DFT results

Compound  Space group  Case  Method  Remark  Result
MgAl2S2Se2  R-3m  -1.6% biaxial strain in the (0001) plane  PBE+D3(BJ)  without LO-TO splitting  top optical phonon 583 cm-1
tetragonal ordered CsCl0.5Br0.5  P4/mmm  -  PBEsol  -  lattice constant a 5.878 Å; lattice constant c 4.158 Å; density 4.406 g/cm³; mean distance to the nearest neighbour 3.600 Å; shortest distance from Cl to its first shell of neighbours 3.600 Å; longest distance from Cl to its first shell of neighbours 3.600 Å
monoclinic AgCd2FeO4  P2/m  -  PBEsol  -  density of states within about 0.2 eV of the Fermi level 0.309 states/eV per atom; spin polarisation near the Fermi level -10.92 %; largest spin moment on one atom 3.458 μB
Cu3Au-type Ag3Au  -  -  PBEsol  without LO-TO splitting  top optical phonon 188 cm-1
tetragonal LaYGa2O6  P4/mmm  -  PBE  -  lattice constant a 5.486 Å; lattice constant c 3.871 Å; density 6.603 g/cm³; mean distance to the nearest neighbour 2.096 Å; shortest distance from Ga to its first shell of neighbours 1.935 Å; longest distance from Ga to its first shell of neighbours 1.940 Å
monoclinic HfWO4  Pc  -  PBE  -  energy of formation -2.54 eV/atom
trigonal TaMoS2Te2  P3m1  -  LDA  -  calculated band gap 0.00 eV
corundum-type In2O3  -  applied [1-100]–[0001] shear of +3%  r²SCAN+D3(BJ)  doubtful  hole mass (harmonic mean over directions) 1.601 m_e
monoclinic In2Ga3Al3N8  Pm  -1% (100) biaxial strain  LDA  -  calculated smallest direct gap 1.617 eV
CuAu-I Al0.5Ga0.5As  -  +1.5% (110) biaxial strain  HSE06  -  calculated band gap 1.49 eV
Sn4GeS3Te2  R3m  +1% biaxial strain in the (0001) plane  PBE  -  volume 27.4 Å³/atom
orthorhombic TaNb2N3  Amm2  under uniaxial strain of +1% in the [100] direction  PBE  -  calculated band gap 0.00 eV
delta-TaN  Fm-3m  -  LDA  without LO-TO splitting  top optical phonon 420 cm-1
orthorhombic HfNb4N5  Immm  -  PET-MAD-S 1.6 (machine-learned potential)  -  lowest optical phonon at the zone centre (negative if imaginary) -85.03 cm⁻¹
rhombohedral Mg4PdO6  R-3c  -  PBE  -  mean electron mass 0.57 m_e
orthorhombic Ga3AsBi2  Imm2  using the Ga3AsSb2 cell parameters  PBEsol  -  mean distance to the nearest neighbour 2.498 Å; mean distance from the Bi site to its 4 nearest neighbours 2.663 Å